At the r2SCAN linear response, Monte Carlo level, the rubidium nickel palladium fluoride Rb2NiPdF6 in P4/mmm (transition: Néel) shows a Néel temperature by linear response of 506 K.
At the PBE+U linear response, Monte Carlo level, the iron titanium oxide Fe3TiO6 in P-1 (transition: Néel) shows a Néel temperature by linear response of 249 K.
In experiments on Fe2O3 (R-3c), the Néel temperature is 690 °C (hematite (α), approximate). At the r2SCAN linear response, Monte Carlo level, α-Fe2O3 in R-3c shows a Néel temperature by linear response of 1039 K.
As measured, MnO (Fm-3m) has a Néel temperature of 120 K (approximate value). According to PBE+U linear response, Monte Carlo, the manganese oxide MnO in Pa-3 (transition: Néel) has a Néel temperature by linear response of 566 K.